First-principles data

pristine TiN(100), reaction Mo(PhEt)2 → Mo(PhEt)* + PhEt* (Mo(PhEt)2 = bis(ethylbenzene)molybdenum) at a full inhibitor layer of pyridine (bound by pyridine → C5H4N* + ½ H2; 4.5 per nm²), less one molecule per cell,, 1.78 nm² supercell, gas pressure 10 Pa / transition-state theory on r²SCAN+rVV10 (remark: not checked against measurements; from a constrained structure, not a true saddle; with estimated vibrations) / log10 of the prefactor of the reaction from the adsorbed state in s⁻¹ at 250 °C 12.8 / log10 of the forward rate constant from the adsorbed state (s⁻¹) at 250 °C -36.9
clean Cu(111) surface, reaction [C4H9S]* + Hf(NMe2)4 → NMe2* + [C4H9S]Hf(NMe2)3* (Hf(NMe2)4 = tetrakis(dimethylamido)hafnium) at a full inhibitor layer of diethyl sulfide (bound by Et2S → C4H9S* + ½ H2; 2.7 per nm²), less one molecule per cell,, 1.48 nm² supercell, gas pressure 10 Pa / transition-state theory on r²SCAN+rVV10 (remark: not checked against measurements; with estimated vibrations) / log10 of the prefactor of the reaction from the adsorbed state in s⁻¹ at 250 °C 9.9 / log10 of the forward rate constant from the adsorbed state (s⁻¹) at 250 °C -5.9
clean Ru(0001) surface, reaction [C6H17N2Si]* + HfCpCl3 → Cl* + [C6H17N2Si]Hf(C5H5)Cl2* (HfCpCl3 = trichloro(cyclopentadienyl)hafnium) at a full inhibitor layer of bis(dimethylamino)dimethylsilane (bound by SiMe2(NMe2)2 → SiC6H17N2* + ½ H2; 1.9 per nm²), 1.57 nm² supercell, gas pressure 10 Pa / transition-state theory on r²SCAN+rVV10 (remark: not checked against measurements; from a constrained structure, not a true saddle; with estimated vibrations) / log10 of the prefactor of the reaction from the adsorbed state in s⁻¹ at 250 °C 12.0 / log10 of the forward rate constant from the adsorbed state (s⁻¹) at 250 °C 1.7
amorphous Al2O3 surface bearing 7.2 OH groups per nm², reaction O-H* + MoO2Cl2 → O-MoO2Cl* + HCl at a full inhibitor layer of butylphosphonic acid (bound by BuPO3H2 + OH* → PC4H10O3* + H2O; 5.4 per nm²), 1.11 nm² supercell, gas pressure 10 Pa / transition-state theory on r²SCAN+rVV10 (remark: not checked against measurements; from a constrained structure, not a true saddle; one patch of a glass that a learned potential made; the reference layer relaxed to a lower form; the slab has a lower form; with estimated vibrations) / log10 of the prefactor of the reaction from the adsorbed state in s⁻¹ at 400 °C 12.4 / log10 of the forward rate constant from the adsorbed state (s⁻¹) at 400 °C -28.9